With r²SCAN+rVV10, we obtain for the (010) surface of CaTe3 (Cmcm) a surface energy γ of 0.18 J m-2.

Calculations on the Ag16Al16Te7Se24S (201) surface (C2, monoclinic) with r2SCAN yield a surface energy γ of 0.43 J m-2.

With r2SCAN, we obtain for the 8H-carborundum (21-30) surface a surface energy γ of 3.40 J m-2. Experimentally, SiC (phase not stated) has a mean surface energy of 2.8 J/m² (ceramic).

With r²SCAN+rVV10, we obtain for the zinc(II) sulfate (331) surface (F-43m, cubic) (remark: perhaps lowered by a distortion) a surface energy γ of 0.44 J m-2.

With r2SCAN, we obtain for the (102) surface of Ca2MgSi2O7 (P-421m) (remark: perhaps lowered by a distortion) a surface energy γ of 1.09 J m-2.

Calculations on the sulvanite-type copper vanadium selenide (111) surface with r2SCAN (remark: may be polar) yield a surface energy γ of 0.61 J m-2.

Calculations on the Y7MoNi8Bi8 (210) surface (F-43m, cubic) with r2SCAN yield a surface energy γ of 1.11 J m-2.

Calculations on the Mn2Pt5Zn (031) surface (Pbam, orthorhombic) with r2SCAN yield a surface energy γ of 1.85 J m-2.

Calculations on the (041) surface of Mg2Pd5Sn (Pbam) with r2SCAN yield a surface energy γ of 1.31 J m-2.

With PBEsol, we obtain for the CsCl-type ScPd (211) surface a surface energy γ of 1.52 J m-2.

With r2SCAN, we obtain for the SrCaHf2O6 (101) surface (Imm2, orthorhombic) a surface energy γ of 1.29 J m-2.

Calculations on the defect stannite zinc selenogallate (102) surface (I-42m, tetragonal) with r2SCAN yield a surface energy γ of 0.49 J m-2.

Calculations on the Ta2Mo5 (10-14) surface (R-3m, rhombohedral) with r2SCAN yield a surface energy γ of 3.26 J m-2.

With r2SCAN, we obtain for the Cr3CN (001) surface (Cmcm, orthorhombic) a surface energy γ of 1.75 J m-2.

Calculations on the Ti2CS (10-12) surface (P63/mmc, hexagonal) with r²SCAN+rVV10 yield a surface energy γ of 2.40 J m-2.

With r²SCAN+rVV10, we obtain for the (10-11) surface of Sc9Al3O2 (P-3m1) a surface energy γ of 1.48 J m-2.

Calculations on the (012) surface of Nb12InSn3 (Pmmm) with r2SCAN yield a surface energy γ of 2.10 J m-2.

With r2SCAN, we obtain for the (10-10) surface of Ru7B3 (P63mc) a surface energy γ of 2.66 J m-2.

Calculations on the La7Ag8ScO16 (1-12) surface (P-1, triclinic) with r2SCAN yield a surface energy γ of 0.56 J m-2.

With r²SCAN+rVV10, we obtain for the Ag2HgSnTe2Se2 (100) surface (C2, monoclinic) (remark: may be polar) a surface energy γ of 0.67 J m-2.

With r2SCAN, we obtain for the (100) surface of Cu4Te5Se (Pmmn) a surface energy γ of 0.23 J m-2.

With r2SCAN, we obtain for the HoMgCd (11-22) surface (P-62m, hexagonal) a surface energy γ of 1.18 J m-2.

With LDA, we obtain for the (110) surface of PrSn3 (Pm-3m) a surface energy γ of 0.77 J m-2.

Calculations on the (110) surface of La2WN3 (Immm) with r2SCAN yield a surface energy γ of 1.19 J m-2.

With r2SCAN, we obtain for the La16Si11Sb (001) surface (P-4, tetragonal) a surface energy γ of 0.94 J m-2.

Calculations on the (231) surface of Nb5Pd4P4 (I4/m) with r2SCAN yield a surface energy γ of 1.73 J m-2.

Calculations on the cobalt(III) oxyhydroxide (0001) surface (R-3m, rhombohedral) (treated as non-magnetic) with r2SCAN yield a surface energy γ of 0.68 J m-2.

With r²SCAN+rVV10, we obtain for the Ca2Pd3Cu (20-25) surface (R-3m, rhombohedral) a surface energy γ of 1.36 J m-2.

With r²SCAN+rVV10, we obtain for the (001) surface of AgZnGaTe3 (C222) a surface energy γ of 0.45 J m-2.

Calculations on the HgZn2S3 (010) surface (Imm2, orthorhombic) with r²SCAN+rVV10 yield a surface energy γ of 0.55 J m-2.

Calculations on the (100) surface of CdTiO3 (Pna21) with r²SCAN+rVV10 yield a surface energy γ of 1.28 J m-2.

With r2SCAN, we obtain for the Hf2Co2Zn (001) surface (P4/mbm, tetragonal) a surface energy γ of 1.94 J m-2.